Simulation summary

When AlSiS [R3̄m] is calculated with r²SCAN+D4, the ΔEf is -0.68 eV/atom. When RbNaO [P4/nmm] is calculated with r²SCAN+rVV10, the ΔEf is -1.27 eV/atom. We ran r2SCAN on Nb₄W₂Mo₃ [P3̄m1] and found that its ΔEf is -0.09 eV/atom. When Y₂TiO₅ [Pnma] is calculated with r2SCAN, the ΔEf is -3.64 eV/atom. We ran r²SCAN+U on LaBiCrO₆ [Cc] and found that its ΔEf is -2.16 eV/atom. We ran r²SCAN+rVV10 on Ga2AlSb3 [I-4m2] and found that its ΔEf is -0.21 eV/atom. We ran r2SCAN on Fe₇Ge₃ [C2/m] and found that its ΔEf is -0.01 eV/atom. When Ti3ON [C2/m] is calculated with r2SCAN, the ΔEf is -1.94 eV/atom. We ran r²SCAN+rVV10 on CdBeS2 [Pna21] and found that its ΔEf is -0.99 eV/atom. We ran r²SCAN+rVV10 on Mg₄ZnTe₅ [R3m] and found that its ΔEf is -0.92 eV/atom. We ran r2SCAN on TbScO3 [Pnma] and found that its ΔEf is -3.87 eV/atom. We ran r2SCAN on Y3Pd6Zn2 [Im-3m] and found that its ΔEf is -0.80 eV/atom. When ScMg₈ [Cmcm] is calculated with r2SCAN, the ΔEf is -0.01 eV/atom. We ran PBEsol on Ca₃Au₂Bi₂ [Cmmm] and found that its ΔEf is -0.80 eV/atom. When 2H-YCuO₂ [P6₃/mmc] is calculated with r2SCAN, the ΔEf is -2.60 eV/atom. When BeB2C2 [Pmmn] is calculated with r2SCAN, the ΔEf is -0.14 eV/atom. We ran r²SCAN+rVV10 on K5ThF9 [Cmc21] and found that its ΔEf is -3.54 eV/atom. We ran optB86b-vdW on Hf2ON [P-3m1] and found that its ΔEf is -2.20 eV/atom. When Pd₅Se₄ [P2₁/c] is calculated with r2SCAN, the ΔEf is -0.33 eV/atom. Experimentally, Na2SO3 (P-3) has a formation enthalpy of -1.9399 eV/atom (298.15 K). We ran HSE06 on sodium sulfite (Na₂SO₃) [P3̄] and found that its ΔEf is -1.71 eV/atom. We ran r2SCAN on YZr₂N₃ [I4/mmm] and found that its ΔEf is -1.92 eV/atom. When HfTaN [P4/nmm] is calculated with PBEsol, the ΔEf is -1.22 eV/atom. We ran r2SCAN on GdB2C2 [P4/mbm] and found that its ΔEf is -0.51 eV/atom. When Ba(N3)2 (P21/m) is measured, the formation enthalpy is -5.3 kcal/mol. When barium azide (Ba(N₃)₂) [P2₁/m] is calculated with HSE06, the ΔEf is -0.10 eV/atom.